Q: What does PBE give for Ca₂SnTiO₆ (Pmm2, no. 25) (remark: doubtful)?
A: The electron effective mass is 1.11 m_e.

Task: estimate the PBEsol result for Ga₄Br₇ (R3̄m, no. 166) (+1.5% biaxial strain in the (0001) plane, other dimensions held).
Answer: electron effective mass 0.50 m_e

Q: What does GFN1-xTB (tight binding) give for HfSi₅N₈ (Pm, no. 6) (remark: doubtful)?
A: The electron effective mass is 5.68 m_e.

Task: estimate the r2SCAN result for MgCd₄ZnS₆ (P3m1, no. 156) (+2.4% biaxial strain in the (10-10) plane, other dimensions held).
Answer: electron effective mass 0.18 m_e

Q: What does AM05 give for BaPbTi₂O₆ (Pmm2, no. 25) (+3% biaxial strain in the (100) plane, other dimensions held) (remark: doubtful: it relaxed to a cell whose proportions differ from the given one's by over 8%)?
A: The electron effective mass is 0.80 m_e.

Q: What does GFN1-xTB (tight binding) give for GeSi₁₁ (Cm, no. 8) (+3.6% biaxial strain in the (001) plane, other dimensions held)?
A: The electron effective mass is 0.39 m_e.

Q: What does PBEsol give for Ga₅ScN₆ (R3, no. 146) (on the lattice of Ga5AlN6)?
A: The electron effective mass is 0.23 m_e.

Task: estimate the GFN1-xTB (tight binding) result for GeSi₂N₄ (Cc, no. 9) (-2% biaxial strain in the (001) plane).
Answer: electron effective mass 0.72 m_e

Q: What does LDA (VWN) give for CuBiBr₂I₂ (P2/m, no. 10) (at 6 GPa)?
A: The electron effective mass is 0.33 m_e.

Task: estimate the PBEsol result for SrSnTi₂O₆ (P4/mmm, no. 123) (remark: doubtful).
Answer: electron effective mass 0.60 m_e

Q: What does mBJ give for cubic GeTiO₃ (remark: doubtful)?
A: The electron effective mass is 0.76 m_e.

Task: estimate the PBE result for Lu2Si3O9 (P63/mcm).
Answer: electron effective mass 0.51 m_e